Calculated properties

| formula | symmetry | theory | formation energy [eV atom⁻¹] |
|---|---|---|---|
| Pt₂S₂SeTe₅Zr₂ | #8 | r2SCAN+D3(BJ) | -0.78 |
| Ca2LaAgF8 | I4/mmm | PET-MAD-S 1.6 (machine-learned potential) | -3.80 |
| AgBiO2 | C2/m | SevenNet-l3i5 (machine-learned potential) | -0.79 |
| silver tin telluride (AgSn₂Te₃) | #71 | DFT-r2SCAN | -0.20 |
| Cu₃Ga₃Se₈Si | #81 | DFT-r2SCAN | -0.56 |
| PbSi3Ge4 | R3m | DFT-PBEsol | 0.15 |
| Al4PAs2Sb | Pmm2 | DFT-PBEsol | -0.36 |
| Sc-Ni-Zn-In compound Sc₃Ni₆Zn₂In | #71 | DFT-r2SCAN | -0.42 |
| Zr3NbCN3 | Amm2 | PET-MAD-S 1.6 (machine-learned potential) | -1.60 |
| AsBiHf | #129 | DFT-r2SCAN | -0.26 |
| Zn3MoN4 | Pmn21 | PET-OMat-S (machine-learned potential) | -0.26 |
| Sc-Cu-Ag compound Sc₂CuAg | #123 | MACE-MPA-0 (machine-learned potential) | -0.28 |